First-principles data

[HSE06 ΔSCF on r2SCAN+rVV10 geometries] Si(100)-(2×1) with the dangling bond of every dimer atom saturated by one Cl, I atom (bonded to Si of the surface) of reacted TiI4 (split into ClI3Ti (with Cl from the slab, with no bond to the surface) and I (on Si)), adsorbed at a surface density of 0.85 × 10¹⁴ per cm² (remark: not checked against measurements; other products may be lower): core-level I 3d5/2 binding-energy shift (relative to I bonded to Ti in gaseous titanium tetraiodide) = -1.17 eV